Computed values

| Crystal | Symmetry | Case | Functional | Number of unpaired electrons in the 0 charge state | Number of unpaired electrons in the -1 charge state |
|---|---|---|---|---|---|
| wurtzite aluminum arsenide | P6_3mc | substitutional Eu impurity at the Al site | r2SCAN with HSE06 band edges | 6 | 7 |